DFT results

Task: estimate the PET-OMat-S (machine-learned potential) result for Cu2Ni8Co2WMo3 (I4/mmm).
Answer: polycrystalline shear modulus in the Voigt-Reuss-Hill approximation 63.57 GPa, VRH-averaged elastic modulus E 173.8 GPa, maximum zone-centre vibrational frequency of the computational cell 256.5 1/cm, energy of mixing ΔE_mix (reference states: W2CoNi4Cu and Mo2CoNi4Cu, both in space group P4/mmm) 2.943 meV atom⁻¹, isotropic Poisson ratio (VRH) 0.367 and v_L (polycrystal) 5.443 km/s

Q: What does HSEsol+SOC give for the (010) surface of LuBiO4 (C2/c) (5.5 Å film)?
A: The calculated E_g (direct) is 2.891 eV.

Q: What does DFT-r2SCAN give for CuRuY (C2/m)?
A: The D(E) averaged from about 0.4 eV below to about 0.4 eV above E_F is 0.621 states/eV per atom.

Task: estimate the DFT-HSE06 result for Pb7Se6Te (100) (C2/m) (thickness t = 13.6 Å).
Answer: CBM depth below vacuum 3.4 eV